| Compound | Case | Functional | Remark | Result |
|---|---|---|---|---|
| hydroxylated monoclinic HfO2(-111), with 2.3 terminal OH and 2.3 bridging OH per nm² | Hf atom (in C7H12HfNO; bonded to O, N and 5 C, and to 2 O of the surface) of the adsorbed product of the step O-Hf(C5H5)(NMe2)2* + H2O → O-Hf(C5H5)(NMe2)(OH)* + HNMe2 (earlier: HfCp(NMe2)3 binds at O-H and loses NMe2 as HNMe2), coverage 0.76 per nm² | r2SCAN+rVV10 | the product may have lower forms | r(Hf-O) 2.10 Å; r(Hf-N) 2.19 Å; minimum Hf–C bond length 2.54 Å; maximum Hf–C bond length 2.56 Å; shortest Hf–O_surf bond distance 1.93 Å; maximum Hf–O bond distance to the substrate 2.17 Å |
| α-cristobalite SiO2(101) with 4.9 single silanols per nm² | Hf atom (in C6H19AlHfN3O2; bonded to O and 3 N) of the adsorbed product of the step Al-O-H* + Hf(NMe2)4 → Al-O-Hf(NMe2)3* + HNMe2 (earlier: AlMe3 monomer binds at O-H and loses Me as CH4, then H2O replaces the grafted group's Me with OH, releasing CH4 (twice)), coverage 0.61 per nm² | r2SCAN+rVV10 | the product may have lower forms | r(Hf-O) 1.91 Å; minimum Hf–N bond length 2.02 Å; maximum Hf–N bond length 2.12 Å; vertical offset Δz from the highest non-H atom of the pre-adsorption surface 2.7 Å |